the homogeneous gas-phase abstraction Al(CH3CH(CH3)O)(CH3)2 + CF3 ⟶ Al(CH3C(CH3)O)(CH3)2 + CHF3 was studied in ωB97X-D3(BJ), where its r(C–H) of the reacting bond in the first reactant equals 1.11 angstrom, its Mayer's bond order for the reacting carbon-hydrogen bond in the first-listed reactant equals 0.92, its q(Al) (Hirshfeld, reactant 1) equals 0.61 e and its Hirshfeld partial charge on C at the reaction center of the first reactant equals 0.03 e.
Within ωB97X-D3(BJ), the Nb(CH3)3Cl2 + NH2 → Nb(CH2)(CH3)2Cl2 + NH3 TS (abstraction, gas phase) (doublet path) is found to have a C-H distance (breaking bond) of 1.29 angstrom, a Mayer bond order of the breaking C–H bond of 0.55, an interatomic distance R(N-H) of the incipient bond of 1.31 angstrom and a Mayer bond order (MBO) of the N–H bond being formed of 0.50.
the gas-phase abstraction Sc(acac)3 + CH3 → Sc(CH3C(O)CHC(CH2)O)(acac)2 + CH4 (acac: acetylacetonate) was studied in ωB97X-D3(BJ), where its r(C–H) of the reacting bond in the first reactant equals 1.10 angstrom, its Mayer's bond order for the reacting carbon-hydrogen bond in the first-listed reactant equals 0.95, its q(Sc) (Hirshfeld, reactant 1) equals 0.54 e and its Hirshfeld partial charge on C at the reaction center of the first reactant equals -0.11 e.
Within ωB97X-D3(BJ), the reactant complex of the gas-phase abstraction Ru(PhEt)(chd) + F → Ru(cyclo[C(CHCH3)CHCHCHCHCH])(chd) + HF (doublet; PhEt: ethylbenzene, chd: 1,3-cyclohexadiene) is found to have a r(C–H) of the scissile bond of 1.10 angstrom, a Mayer bond order of the C–H bond broken in the reaction of 0.94, a F-H bond distance (bond that forms during the reaction) of 4.17 angstrom and a F–H Mayer BO (bond made in the reaction) of 0.00.
the transition state of the gas-phase abstraction Si(CH3)3(N(CH3)2) + O → Si(CH2)(CH3)2(N(CH3)2) + OH (triplet path) was studied in ωB97X-D3(BJ), where its C-H distance (breaking bond) equals 1.28 angstrom, its Mayer bond order of the breaking C–H bond equals 0.57, its interatomic distance R(O-H) of the incipient bond equals 1.25 angstrom and its Mayer bond order (MBO) of the O–H bond being formed equals 0.47.
the transition state of the gas-phase abstraction Ti(CH3)2Cp2 + Cl → Ti(CH2)(CH3)Cp2 + HCl (doublet path) was studied in ωB97X-D3(BJ), where its C-H distance (breaking bond) equals 1.41 angstrom, its Mayer bond order of the breaking C–H bond equals 0.39, its interatomic distance R(Cl-H) of the incipient bond equals 1.49 angstrom and its Mayer bond order (MBO) of the Cl–H bond being formed equals 0.58.
Within ωB97X-D3(BJ), the reactant complex of the gas-phase abstraction Ta(N(CH3)2)5 + CH3 → Ta(CH3NCH2)(N(CH3)2)4 + CH4 (doublet) is found to have a r(C–H) of the scissile bond of 1.10 angstrom, a Mayer bond order of the C–H bond broken in the reaction of 0.95, a C-H bond distance (bond that forms during the reaction) of 2.78 angstrom and a C–H Mayer BO (bond made in the reaction) of 0.00.
the reactant complex of the gas-phase abstraction Ru(MeCp)2 + Cl → Ru(cyclo[C(CH2)CHCHCHCH])(MeCp) + HCl (doublet) was studied in ωB97X-D3(BJ), where its r(C–H) of the scissile bond equals 1.10 angstrom, its Mayer bond order of the C–H bond broken in the reaction equals 0.94, its Cl-H bond distance (bond that forms during the reaction) equals 2.76 angstrom and its Cl–H Mayer BO (bond made in the reaction) equals 0.03.
Within ωB97X-D3(BJ), the Zn(CH3)2 + NH2 → Zn(CH2)(CH3) + NH3 TS (abstraction, gas phase) (doublet path) is found to have a C-H distance (breaking bond) of 1.29 angstrom, a Mayer bond order of the breaking C–H bond of 0.58, an interatomic distance R(N-H) of the incipient bond of 1.31 angstrom and a Mayer bond order (MBO) of the N–H bond being formed of 0.49.
Within ωB97X-D3(BJ), the reactant complex of the gas-phase abstraction Sc(Me-amd)Cp2 + OH → Sc(CH3NC(CH3)NCH2)Cp2 + H2O (doublet; Me-amd: N,N'-dimethylacetamidinate) is found to have a r(C–H) of the scissile bond of 1.10 angstrom, a Mayer bond order of the C–H bond broken in the reaction of 0.96, an O-H bond distance (bond that forms during the reaction) of 3.99 angstrom and an O–H Mayer BO (bond made in the reaction) of 0.00.
the gas-phase Ir(CH2CHCH2)(CO)3 + CH4 → IrH(CH2CHCH2)(CH3)(CO)3 oxidative addition transition state (singlet path) was studied in ωB97X-D3(BJ), where its C-H distance (breaking bond) equals 1.47 angstrom, its Mayer bond order of the breaking C–H bond equals 0.47, its interatomic distance R(Ir-C) of the incipient bond equals 2.29 angstrom, its Mayer bond order (MBO) of the Ir–C bond being formed equals 0.47, its interatomic distance R(Ir-H) of the incipient bond equals 1.65 angstrom and its Mayer bond order (MBO) of the Ir–H bond being formed equals 0.50.
the gas-phase abstraction Rh(EtCp)(chd) + OH → Rh(cyclo[CH2CHCHCHCHCH])(EtCp) + H2O (chd: 1,3-cyclohexadiene) was studied in ωB97X-D3(BJ), where its r(C–H) of the reacting bond in the first reactant equals 1.11 angstrom, its Mayer's bond order for the reacting carbon-hydrogen bond in the first-listed reactant equals 0.94, its q(Rh) (Hirshfeld, reactant 1) equals 0.33 e and its Hirshfeld partial charge on C at the reaction center of the first reactant equals -0.08 e.
Within ωB97X-D3(BJ), the reactant complex of the gas-phase oxidative addition Mo(CH2CHCH2)Cp(CO) + CH4 → MoH(CH2CHCH2)(CH3)Cp(CO) (singlet) is found to have a r(C–H) of the scissile bond of 1.12 angstrom, a Mayer bond order of the C–H bond broken in the reaction of 0.88, a Mo-C bond distance (bond that forms during the reaction) of 2.78 angstrom, a Mo–C Mayer BO (bond made in the reaction) of 0.21, a Mo-H bond distance (bond that forms during the reaction) of 2.03 angstrom and a Mo–H Mayer BO (bond made in the reaction) of 0.12.
the SiCl(CH2)(CH3)2 + CH4 abstraction channel of the gas-phase SiCl(CH3)3 + CH3 reaction was studied in ωB97X-D3(BJ), where its r(C–H) for the bond formed in the second product equals 1.10 angstrom, its Mayer's bond order for the new carbon-hydrogen bond in the second-listed product equals 1.00 and its Hirshfeld charge of the carbon atom in the second product equals -0.17 e.
Within ωB97X-D3(BJ), the reactant complex of the gas-phase abstraction Co(Me-amd)2 + H → Co(CH3NC(CH2)NCH3)(Me-amd) + H2 (quintet; Me-amd: N,N'-dimethylacetamidinate) is found to have a r(C–H) of the scissile bond of 1.10 angstrom, a Mayer bond order of the C–H bond broken in the reaction of 0.94, an internuclear distance R(H–H) of the bond created by the reaction of 5.03 angstrom and a H–H Mayer bond order (bond formed in the reaction) of 0.00.
Within ωB97X-D3(BJ), the gas-phase abstraction pathway from SiH(CH3)3 + Br to SiH(CH2)(CH3)2 + HBr is found to have a r(C–H) of the reacting bond in the first reactant of 1.10 angstrom, a Mayer's bond order for the reacting carbon-hydrogen bond in the first-listed reactant of 0.93 and a Hirshfeld partial charge on C at the reaction center of the first reactant of -0.24 e.
Within ωB97X-D3(BJ), the reactant complex of the gas-phase abstraction Co(acac)2 + OH → Co(CH3C(O)CHC(CH2)O)(acac) + H2O (quintet; acac: acetylacetonate) is found to have a r(C–H) of the scissile bond of 1.10 angstrom, a Mayer bond order of the C–H bond broken in the reaction of 0.95, an O-H bond distance (bond that forms during the reaction) of 3.50 angstrom and an O–H Mayer BO (bond made in the reaction) of 0.00.